DFT results

r2SCAN ΔSCF gives an In atom (neighbours O at 2.10, 2.11, 2.13 and 2.33 Å; H at 1.81 Å; nearest metal Ga at 2.91 Å; 1.81 Å from the defect) at interstitial H (charge -1; as H on metal; nearest metals In at 1.8 Å, In at 2.0 Å, Ga at 3.0 Å, Ga at 3.0 Å and In at 3.1 Å) in amorphous InGaZnO4 (a-InGaZnO4) (remark: not checked against measurements; a learned potential made the glass; usually not the lowest form at this charge; includes a lasting rearrangement of the glass; without the cell's charged background, about 0.2 eV higher per unit of positive charge) a core-level In 3d binding-energy shift (relative to its element's mean in the defect-free film) of 0.13 eV.
DD-r2SCAN predicts that F on O's site next to Mg on Ga's site in β-Ga2O3 (space group C2/m) (in its lowest form at each charge) (remark: not checked against measurements) has a relaxation volume (charge +1, Fermi level at the valence band top) of 4.7 Å³ and a relaxation volume (charge +1, Fermi level at the conduction band bottom) of 11.9 Å³.
HISS gives Ge_Si–V_N in β-silicon nitride (N site, CN = 3 (Si), d_avg = 1.74 Å, M = 1 μB (q = -2), 0 μB (q = -3), metastable at q = -2) (remark: it has rearranged away from the named sites; this method missed its lab check) a transition level above valence band (-2/-3) of 4.60 eV and a transition level below conduction band (-2/-3) of 2.02 eV.
r2SCAN meta-GGA gives Cu migration by the interstitial mechanism in ZrC (space group Fm-3m) a Bader charge of Cu (at the transition state) of 0.00 e, a magnetic moment of Cu (at the transition state) of 0.0 μB, a relaxation volume (at the transition state) of 17.6 Å³, a shortest Cu-C distance (at the transition state) of 1.86 Å and a shortest Cu-Zr distance (at the transition state) of 2.17 Å.
r2SCAN molecular dynamics gives the recoil ejection of Cl from the surface of slab of Si(100)-(2×1) with the dimer atoms capped by one OH each along one side of the row and one H each along the other, and 0.8 OH per nm² subsequently exchanged for Cl (outward normal impulse on the chlorine atom, bound to 1 surface silicon atom and recessed 0.14 Å from the highest atom, 1.18 nm² simulation cell at 0 K) (remark: this method missed its lab check on differences between elements' cohesive energies) a threshold recoil energy of 4.81 eV and a ratio of the threshold recoil energy to the frozen-atom removal energy of 1.16.
DFT (PBEsol) gives the step along [011] on the (100) surface of Ir (space group Fm-3m) (unreconstructed, one layer high, from the vicinal (5 -1 1) surface with terraces 6.8 Å wide, for the Ir atom with 7 neighbours within 3.25 Å) an outward displacement from the bulk site (normal to the vicinal surface) of -0.18 Å, a mean change in its bond lengths from the bulk of -2.3 % and a centre of its occupied d states (relative to the Fermi level) of -2.86 eV.
HSE06//r2SCAN+rVV10 gives amorphous HfO2 with 6.7 OH per nm², after replacing 3.3 OH per nm² by Br (1.20 nm² cell) (remark: a rebuilt layer, which a real surface needn't reach; one patch of a glass that a learned potential made) a highest occupied level of the slab (relative to vacuum) of -7.45 eV and a lowest unoccupied level of the slab (relative to vacuum) of -2.60 eV.
PBEsol on rescaled r2SCAN geometries gives a free-standing 1.48 nm diameter [100] nanowire of CuAl2 (copper dialuminide) (space group I4/mcm) (72-atom Al48Cu24 repeat unit) (remark: partly reconstructed from the ideal cut) a density of states at the Fermi level of 0.295 states/(eV atom).